DFT results

We ran r²SCAN+SOC on a neutral Ga vacancy (site 3 of 4) in Y2ScGa9 (P4/mmm) (48-atom cell) and found that its electronic density of states near the Fermi level (within about 0.4 eV) is 0.354 states/eV per atom.
We ran SCAN+rVV10 on the Zn(In) defect in L21 InAu₂Hf (1/8 substitution) and found that its electronic density of states near the Fermi level (within about 0.4 eV) is 0.264 states/eV per atom.
When a 2D form of HgB₂C₈N₈ (P3̄m1, No. 164) (1-layer) is calculated with HSE12+SOC, the ionization energy is 10.96 eV.
We ran HSE on the Cu(Fe) defect in Fe₂SrP₄ (I4/mmm, No. 139) (1/8 substitution) (remark: doubtful: the average over energy may be far from the value at the Fermi level itself, and can even change the other way) and found that its electronic density of states near the Fermi level (within about 0.4 eV) is 0.346 states/eV per atom.
We ran MACE-MPA-0 (machine-learned potential) on the Al(Ni)× defect (site 1 of 3) in Al₂Ni₃Co (P4mm, No. 99) (supercell size: 24 atoms, reference: pure elements) and found that its defect formation enthalpy ΔHf is -0.39 eV.
When MoNb₂TaS₈ (P6̄m2, No. 187) is calculated with r²SCAN+D3(BJ), the largest single-site spin moment (m_max) is 0.513 μ_B.
We ran r²SCAN on Zn₂MnN₃(100) surface (Cmc2₁, No. 36) (4.7 Å thick layer) (remark: not the ground state) and found that its average nearest-neighbour interatomic distance is 1.816 Å, its distance between the top and bottom atomic planes of the slab is 2.910 Å and its shortest interatomic contact is 1.734 Å.
We ran r²SCAN on Pt₉Zr₂Y (P4/mmm, No. 123) and found that its electronic density of states near the Fermi level (within about 0.4 eV) is 0.344 states/eV per atom.